C$_8$H$_9$NO$_2$S (P-1) was studied in r²SCAN+rVV10, where its N-site V$_{zz}$ equals 3.18 ×10²¹ V/m², its EFG asymmetry parameter η at the N site equals 0.13, its magnitude of e²qQ/h at the N site equals 1.57 MHz, its highest NQR transition frequency for N equals 1.23 MHz, its S-site V$_{zz}$ equals -23.1 ×10²¹ V/m² and its EFG asymmetry parameter η at the S site equals 0.79.

Within r²SCAN with spin–orbit coupling, Cs$_5$SiP$_3$ (Pnma) is found to have a r2SCAN band gap with spin-orbit coupling of 1.10 eV.

copper beryllium gallium selenide (CuBeGaSe$_3$) (Cm) was studied in r²SCAN, where its C$_{11}$ equals 139 GPa, its C$_{12}$ equals 35.8 GPa, its C$_{13}$ equals 44.5 GPa, its C$_{22}$ equals 125 GPa, its C$_{23}$ equals 50.6 GPa and its C$_{33}$ equals 126 GPa.

Ca2MgAu2In3 (Cm) was studied in r²SCAN, where its R at λ = 450 nm equals 61 %, its R at λ = 550 nm equals 59 %, its R at λ = 633 nm equals 56 % and its R at λ = 650 nm equals 55 %.

Experiment gives RuSi (phase not stated) a formation enthalpy of -84.5 kJ/mol (298 K). Within r²SCAN, RuSi (P21/c) is found to have an E$_{form}$ of -0.6 eV atom⁻¹.

Within r²SCAN, the La-Fe-Ga compound La$_3$Fe$_2$Ga$_3$ (C2/m) is found to have a Ga 4s orbital occupancy per atom of 1.2, a Ga 4s-band center vs. E$_F$ (occupied states) of -6.22 eV, a Ga 4p orbital occupancy per atom of 2.1 and a Ga 4p-band center vs. E$_F$ (occupied states) of -1.82 eV.

Ti3NbCo (C2/m) was studied in r²SCAN, where its (ρλ)_max (worst transport axis) equals 22.6 ×10⁻¹⁶ Ω m² and its current spin polarization equals -8 %.

Within r²SCAN+U+rVV10, TiGe$_2$F$_8$ (C2/m) is found to have an effective mass of holes at 29° to the ab-plane normal of 1.5 m_0, a m$_h$* (∥ b) of 1.8 m_0 and a hole effective mass m$_h$* at 4° to the [10−1] axis of 5.0 m_0.

Within r²SCAN, Ti2Pd2Sn (R-3m) is found to have a Ti-site V$_{zz}$ of 1.62 ×10²¹ V/m², an EFG asymmetry parameter η at the Ti site of 0.00, a magnitude of e²qQ/h at the Ti site of 9.66 MHz, a highest NQR transition frequency for Ti of 2.07 MHz, a Pd-site V$_{zz}$ of -3.29 ×10²¹ V/m² and an EFG asymmetry parameter η at the Pd site of 0.00.

Within r²SCAN, La2(CN2)NBr (Cmmm) is found to have a shortest C–N distance of 1.23 Å, a shortest La–N distance of 2.35 Å and a shortest La–Br distance of 3.24 Å.

calcium bismuth chromium oxide (Ca$_2$BiCrO$_6$) (Cmc2$_1$) was studied in r²SCAN+U, where its bulk modulus B equals 73 GPa.

the Nb-Ir-Ga compound Nb$_2$IrGa (Pmmm) was studied in r²SCAN, where its Nb 4d orbital occupancy per atom equals 4.3, its Nb 4d-band center vs. E$_F$ (occupied states) equals -2.55 eV, its Ir 5d orbital occupancy per atom equals 7.8, its Ir 5d-band center vs. E$_F$ (occupied states) equals -3.38 eV, its Ga 4s orbital occupancy per atom equals 1.0 and its Ga 4s-band center vs. E$_F$ (occupied states) equals -7.40 eV.

Y3Pd2Si3 (Cmcm) was studied in r²SCAN, where its C$_{11}$ equals 201 GPa, its C$_{12}$ equals 83.5 GPa, its C$_{13}$ equals 49.6 GPa, its C$_{22}$ equals 177 GPa, its C$_{23}$ equals 64.0 GPa and its C$_{33}$ equals 163 GPa.

TbCd2 (P6/mmm) was studied in r²SCAN, where its C$_{11}$ equals 134 GPa, its C$_{12}$ equals 41.5 GPa, its C$_{13}$ equals 38.7 GPa, its C$_{33}$ equals 74.4 GPa and its C$_{44}$ equals 30.2 GPa.

Within r²SCAN shifted to the HSE06 gap, LiGaAs$_2$O$_7$ (C2) is found to have a refractive index in the long-wavelength limit of 1.77, a high-frequency dielectric constant ε$_∞$ of 3.13, a refractive index at 589 nm of 1.79, a Δn (long-wavelength limit) of 0.046, a birefringence value (Δn) at λ = 589 nm of 0.047 and a ν$_d$ of 51.

the La-Cu-Ga compound La$_3$CuGa$_{10}$ (Pmmm) was studied in r²SCAN, where its C$_{11}$ equals 150 GPa, its C$_{12}$ equals 46.5 GPa, its C$_{13}$ equals 43.4 GPa, its C$_{22}$ equals 111 GPa, its C$_{23}$ equals 44.7 GPa and its C$_{33}$ equals 175 GPa.